DFT results

Within DFT-PBE, double perovskite Sr₂CrOsO₆ [Fm3̄m, #225] is found to have a ΔH_f of -2.10 eV/atom.
Within r2SCAN+rVV10, Hf₅Sn₂Te₄S₈ [C2/m, #12] is found to have a ΔH_f of -1.32 eV/atom.
Within DFT-HSE06, LaAlTeO₆ [P312, #149] is found to have a ΔH_f of -2.45 eV/atom.
Mo₅O₁₄Cl₂ [Cm, #8] was studied in DFT-r2SCAN, where its ΔH_f equals -1.94 eV/atom.
ZrNi₃ [P6₃/mmc, #194] was studied in DFT-r2SCAN, where its ΔH_f equals -0.42 eV/atom.
Within r2SCANh, Mg₄Se₃ [P4̄3m, #215] is found to have a ΔH_f of -1.07 eV/atom.
Within r2SCAN+U, Tl₅Co₂Cl₁₀ [P2, #3] is found to have a ΔH_f of -1.06 eV/atom.
Within DFT-r2SCAN, LaMn₂AcO₆ [R32, #155] is found to have a ΔH_f of -3.01 eV/atom.
Within DFT-r2SCAN, Re₂Os₄Ir₃Be₆ [I4/mmm, #139] is found to have a ΔH_f of -0.33 eV/atom.
Within DFT-r2SCAN, CsTaWO₆ [Ima2, #46] is found to have a ΔH_f of -2.73 eV/atom.
Within r2SCAN+rVV10, Ni₂TlAs₂ [I4/mmm, #139] is found to have a ΔH_f of -0.16 eV/atom.
CaBeVN₃ [P2₁, #4] was studied in DFT-r2SCAN, where its ΔH_f equals -1.25 eV/atom.
Within PBE0, ZnP₂O₆ (zinc metaphosphate) [C2/c, #15] is found to have a ΔH_f of -2.15 eV/atom. As measured, ZnP2O6 (phase not stated) has a formation enthalpy of -497.9 kcal/mol (single crystal, 298.15 K).
Within DFT-r2SCAN, ScVRu₂ [Fm3̄m, #225] is found to have a ΔH_f of -0.50 eV/atom.
monoclinic titanium niobium oxide was studied in DFT-r2SCAN, where its ΔH_f equals -3.00 eV/atom.
Within DFT-r2SCAN, PdScO₂ [P6₃/mmc, #194] is found to have a ΔH_f of -2.44 eV/atom.